Calculated properties

unsupported (100) nanosheet comprising 6 cationic layers of antipolar Pbca-ZrO2, indexed on a 10.1 × 5.3 × 5.1 Å cell, with 1 × (O replaced by 2 F) on each face per 27 Å² cell by r²SCAN+rVV10 (remark: not checked against measurements) → surface stress along the 5.08 Å cell edge (tensile positive) -1.35 N/m, surface stress σ_s perpendicular to the 5.08 Å cell vector (negative if compressive) 0.56 N/m, magnitude of the surface shear stress along the 5.08 Å cell edge 0.01 N/m